Simulation summary

r2SCAN predicts that copper iron disulfide (space group I-42d) has a magnetic moment of 0.00 Bohr magnetons per atom.
r²SCAN+rVV10 gives Bi3Pd3Y (space group P3) a theoretical density of 10.27 g/cm³, a formation energy with respect to competing phases of 127 meV/atom, a cohesive energy per atom of 4.12 eV per atom and an electronic density of states at the Fermi level N(EF) of 0.33 per eV per atom.
HSE06 predicts that W3Ag10O14 (space group P2) has a theoretical minimum direct energy gap of 1.66 eV, a bandgap calculated with spin–orbit coupling (SOC) of 1.60 eV, a theoretical density of 7.21 g/cm³ and a formation energy with respect to competing phases of 53 meV/atom.
r2SCAN predicts that Ba3BiSnO4 (space group C2/m) has an average volume per atom of 21.1 A^3/atom.